Compound; Space group; Case; Theory; Remark; Specific surface energy [J/m2]
(111)-oriented PdRu3 surface; Pm-3m, cubic; 17.5 Å thin film; DFT-PBE; doubtful: it includes the strain energy of another functional's geometry; 2.00
Al2PAs; R3m; (11-20) surface, 13.8 Å film; PBE+D3; doubtful: it includes the strain energy of another functional's geometry; 1.00
(0001)-oriented D019 Ni3Sn surface; -; 4.2 Å thin film; DFT-PBEsol; -; 1.63
(10-11)-oriented BaCd2Sb2 surface; P-3m1, trigonal; 11.0 Å thin film; PET-OMat-S (machine-learned potential); -; 0.24
CrGeTe2; Pnnm; (001) surface, 8.1 Å film; DFT (LDA); -; 0.62
(010)-oriented Ru2PAs surface; Pmn2_1, orthorhombic; 16.9 Å thin film; WC; doubtful: it includes the strain energy of another functional's geometry; 2.08
(001)-oriented TiAl surface; C2/m, monoclinic; 13.0 Å thin film; DFT (LDA); doubtful: it includes the strain energy of another functional's geometry; 2.48
(010)-oriented HfZrO4 surface; Pc, monoclinic; 10.1 Å thin film; BLYP; doubtful: it includes the strain energy of another functional's geometry; 1.63